Q: What does rev-vdW-DF2 give for PbGe3STe3 (Pm)?
A: The volume is 27.7 Å³ per atom.

Q: What does MACE-MPA-0 (machine-learned potential) give for a neutral C vacancy (6-fold site) in rhombohedral Al4C3 (R-3m) (under +1.5% of biaxial strain in the (0001) plane, 49-atom cell, Al-rich)?
A: The formation energy is 0.98 eV.

Q: What does HSE06@PBE give for the (100) face of tetragonal magnesium hydride (t_film = 11.3 Å)?
A: The electron affinity is 2.43 eV.

Task: estimate the DFT (PBEsol) result for Cd-site Sb (Sb(Cd)) in wurtzite cadmium sulfide (x_Sb = 12.5%).
Answer: lattice constant a 4.094 Å, lattice constant c 6.876 Å, mean distance from the doped site to its 4 nearest neighbours 2.703 Å and change in volume per atom 0.477 %